Computed values

Ag at the Zr position (AgZr) in m-ZrO₂ (total spin moment of 1 μB in the -2 charge state and 0 μB in the -3 charge state) was studied in r2SCAN (remark: such barriers missed their lab check, and real ones can be far lower), where its classical capture barrier from the configuration-coordinate curves (electron capture at charge -2) equals 0.21 eV and its Marcus capture barrier (electron capture at charge -2) equals 0.21 eV. Within LDA, antipolar orthorhombic (Pbca) ZrO2 with S on 6.25% of the anion sites (Zr₃₂O₆₀S₄ periodic cell, no epitaxial constraint, relaxed lattice) (remark: not checked against measurements) is found to have an energy relative to the polar Pca21 phase of -27.2 meV per formula unit. Within PBE0-D3(BJ)/SMD//B3LYP-D4, the aqueous cleavage of the Si-H bond of Si-H at a corner of a ten-atom cage cut from silicon and capped with H, as on a (111) face (a cluster model of silicon) by water (helped by H3PO4) (extra explicit waters: 3, etchant: 1 M, mechanism: associative) (remark: this method missed its lab check; the change with temperature is unreliable) is found to have a log10 of the Eyring rate per bond in s⁻¹ (80 °C, 1 mol/L of etchant) of -9.9 and a log10 of the Eyring rate per bond in s⁻¹ (160 °C, 1 mol/L of etchant) of -7.7. Within r2SCAN, the interstitial-interstitial C–N complex in hexagonal Ru [P6₃/mmc, no. 194] (supercell of 96 sites, d(C–N) = 2.57 Å, 3 host neighbors in common, CN(C–Ru) = 6, CN(N–Ru) = 6) (remark: not checked against measurements) is found to have a binding energy (positive if they attract) of -0.381 eV. inward diffusion of H at the Si/Ti-terminated C54-TiSi2(131) surface (axes a < b < c, 1.4 H atoms/nm², from its most stable site up to 2.15 Å deep to that 2.15 to 4.3 Å deep) was studied in rev-vdW-DF2 (remark: not checked against measurements), where its overall barrier (without zero-point energy) equals 0.36 eV, its zero-point correction to the barrier equals -0.08 eV and its rate prefactor (300 °C) equals 1.1e+13 s⁻¹. Within r²SCAN on r²SCAN+rVV10 geometries, a surface O atom (bonded to H and Si, and to Al of the adsorbate; 3.4 Å below the adsorbate-free surface's top heavy atom) beside intact adsorbed AlHMe2 on α-cristobalite SiO2(101) with 2.4 OSiMe3 and 2.4 OH per nm² (coverage 0.61 per nm²) (remark: one of several forms of this termination) is found to have a Bader charge of O (ground state) of -1.53 e and a Bader charge of O (with the core hole, counting its charge) of -1.06 e. the reaction Rh(EtCp)(cod)* + H* → Rh(cod)* + EtCpH* on Rh(111) precovered with 10.2 H per nm² (1.57 nm² cell, EtCpH: 1-ethylcyclopentadiene, cod: 1,5-cyclooctadiene) was studied in harmonic transition-state theory on optB88-vdW//rev-vdW-DF2 (remark: the same calculation in rev-vdW-DF2 missed its lab check on clean surfaces' barriers; the barrier may be too high, as the path starts above the reactants' lowest state; the path may rise further; a lower path may have been missed; only an estimate, as no saddle converged; may be too fast, as any rise to the separated fragments isn't counted), where its log10 of the forward rate constant in s⁻¹ (200 °C, per site at unit coverages) equals -1.0, its log10 of the forward rate constant in s⁻¹ (300 °C, per site at unit coverages) equals 1.4 and its log10 of the forward rate constant in s⁻¹ (400 °C, per site at unit coverages) equals 3.1. The ligand transfer Cl* + HCOOH → HCOO* + HCl, which hands HCOO to a top Cu atom (originally bonded to 3 Cl) on (110) facet of CuCl (periodic surface cell, 1.60 nm² in area) was studied in r²SCAN+rVV10 (remark: the whole slab distorted, so it may not be the real surface), where its O-Cu distance at the transition state (a bond that the reaction forms) equals 2.14 Å, its H-Cl distance at the transition state (a bond that the reaction forms) equals 1.35 Å, its H-O distance at the transition state (a bond that the reaction breaks) equals 1.58 Å, its Cl-Cu distance at the transition state (a bond that the reaction breaks, shortest of 3) equals 2.52 Å, its Cl-Cu distance at the transition state (a bond that the reaction breaks, longest of 3) equals 4.44 Å and its lower bound on the transition state's imaginary frequency equals 130 cm-1.